{"compound": "4H-carborundum", "space_group": "P63mc", "system": "titanium-chlorine pair (Ti_Si–Cl_C), 4H polytype, charge +2, spin 1/2, on the quasi-cubic site of C and the quasi-cubic site of Si, about Cs symmetry", "method": "DFT-HSE06", "integrated spin density summed over all C sites [electrons]": 0.11, "integrated spin density summed over all Cl sites [electrons]": 0.03, "integrated spin density summed over all Si sites [electrons]": 0.10, "integrated spin density summed over all Ti sites [electrons]": 0.75}